DFT results

With r²SCAN+rVV10, we obtain for ZrNbGaC (zirconium niobium gallium carbide) in #156 (P3m1 order with 33% unlike pairs) a near-Fermi-level density of states (DOS, window half-width ≈ 0.4 eV) of 0.328 states/eV per atom and an energy measured from that of the P-6m2 ordering with an unlike-pair fraction of 33% of -1.572 meV per atom.

With HISS, we obtain for Mo3C (molybdenum carbide) in #62 a near-Fermi-level density of states (DOS, window half-width ≈ 0.4 eV) of 0.356 states/eV per atom.

Calculations on intermetallic Cu4MgCd3Bi4 in #215 with vdW-DF3-opt1 yield a near-Fermi-level density of states (DOS, window half-width ≈ 0.4 eV) of 0.318 states/eV per atom.

With r²SCAN, we obtain for CaVSe3 (calcium vanadium selenide) in #62 a near-Fermi-level density of states (DOS, window half-width ≈ 0.4 eV) of 0.487 states/eV per atom, a spin polarization near the Fermi level of 80.51 % and a max. atomic spin moment m_s of 1.618 Bohr magnetons.

With rMS-RPBEl, we obtain for Cu6SnO8 (copper tin oxide) in #225 (at 6 GPa) a near-Fermi-level density of states (DOS, window half-width ≈ 0.4 eV) of 0.428 states/eV per atom.

With r²SCAN, we obtain for CdNi3O4 (cadmium nickel oxide) in #223 a near-Fermi-level density of states (DOS, window half-width ≈ 0.4 eV) of 0.321 states/eV per atom.

With r²SCAN, we obtain for CaLaAuGa in P-43m a near-Fermi-level density of states (DOS, window half-width ≈ 0.4 eV) of 0.657 states/eV per atom.

With vdW-DF-C09, we obtain for Sr7Bi3O2 in I4/mmm a near-Fermi-level density of states (DOS, window half-width ≈ 0.4 eV) of 0.408 states/eV per atom.

Calculations on PdFeOTe in #59 (spins 90° spiral) with GGA-PBEsol yield a near-Fermi-level density of states (DOS, window half-width ≈ 0.4 eV) of 0.874 states/eV per atom, a max. atomic spin moment m_s of 2.841 Bohr magnetons and an energy difference E − E(ferromagnetic start) of 139.3 meV per Fe atom.

With GGA-PBEsol, we obtain for Co3Ni3Ge2Si4 in #6 (+3.38% shear strain between [100] and [010]) a near-Fermi-level density of states (DOS, window half-width ≈ 0.4 eV) of 0.534 states/eV per atom, an E(ε) − E(0) of 5.004 meV per atom and a shearing stress (τ) of 4.086 GPa.

Calculations on Pd2CoNiSb8 (palladium cobalt nickel antimonide) in #2 with r²SCAN+rVV10 yield a near-Fermi-level density of states (DOS, window half-width ≈ 0.4 eV) of 0.415 states/eV per atom.

Calculations on intermetallic Nb3Ru5Ir4 in #47 with optB86b-vdW yield a near-Fermi-level density of states (DOS, window half-width ≈ 0.4 eV) of 0.854 states/eV per atom.

With r²SCAN, we obtain for intermetallic Au15AgSn4 in #123 (on the lattice of Pd15AgSn4) a near-Fermi-level density of states (DOS, window half-width ≈ 0.4 eV) of 0.298 states/eV per atom.

Calculations on intermetallic Sc3CoAg2 in #65 (-1.2% biaxial strain in the (001) plane) with GGA-PBEsol yield a near-Fermi-level density of states (DOS, window half-width ≈ 0.4 eV) of 0.782 states/eV per atom, an E(ε) − E(0) of 2.118 meV per atom and an avg. in-plane stress (+ = tension) of -1.235 GPa.

With r²SCAN, we obtain for Fe2TlTe3 (iron thallium telluride) in #63 (spins parallel) a near-Fermi-level density of states (DOS, window half-width ≈ 0.4 eV) of 0.520 states/eV per atom, a spin polarization near the Fermi level of 18.73 % and a max. atomic spin moment m_s of 2.682 Bohr magnetons.

Calculations on Zn8S3O2SeTe2 in Pmm2 with GGA-PBEsol yield a near-Fermi-level density of states (DOS, window half-width ≈ 0.4 eV) of 0.118 states/eV per atom.

With HSE06, we obtain for intermetallic CrRhPtPd in #99 (-3% biaxial strain in the (100) plane) a near-Fermi-level density of states (DOS, window half-width ≈ 0.4 eV) of 0.544 states/eV per atom and a max. atomic spin moment m_s of 3.104 Bohr magnetons.

With r²SCAN-L, we obtain for Cu3AsS3Se in #39 a near-Fermi-level density of states (DOS, window half-width ≈ 0.4 eV) of 0.264 states/eV per atom.

Calculations on HgFeC4N4S4 in I-4 with WC yield a near-Fermi-level density of states (DOS, window half-width ≈ 0.4 eV) of 0.198 states/eV per atom, a spin polarization near the Fermi level of -99.97 % and a max. atomic spin moment m_s of 3.291 Bohr magnetons.

With SCAN, we obtain for Mg2Al2FeS6 (magnesium aluminum iron sulfide) in #12 a near-Fermi-level density of states (DOS, window half-width ≈ 0.4 eV) of 0.236 states/eV per atom, a spin polarization near the Fermi level of -99.39 % and a max. atomic spin moment m_s of 3.488 Bohr magnetons.

With r²SCAN, we obtain for Zr2NiSi (zirconium nickel silicide) in #2 a near-Fermi-level density of states (DOS, window half-width ≈ 0.4 eV) of 0.820 states/eV per atom and an energy relative to the Pmma ordering of -38.86 meV per atom.

With HISS, we obtain for intermetallic Mn2PtAl3 in #47 (spins up-down-up-down) (remark: doubtful: it relaxed to a cell whose proportions differ from the given one's by over 8%) a near-Fermi-level density of states (DOS, window half-width ≈ 0.4 eV) of 0.259 states/eV per atom, a max. atomic spin moment m_s of 3.994 Bohr magnetons and an E − E(FM start) of -135.5 meV per Mn atom.

With GGA-PBEsol, we obtain for Fe2Pd5 in C2/c (-2.4% uniaxial strain along [010], other dimensions held) a near-Fermi-level density of states (DOS, window half-width ≈ 0.4 eV) of 0.849 states/eV per atom, a spin polarization near the Fermi level of -53.06 %, a max. atomic spin moment m_s of 3.098 Bohr magnetons and a σ (uniaxial, tension positive) of -7.938 GPa.

With GGA-PBEsol, we obtain for NaRhAs (sodium rhodium arsenide) in #198 (on the lattice of SrRhAs) a near-Fermi-level density of states (DOS, window half-width ≈ 0.4 eV) of 0.600 states/eV per atom.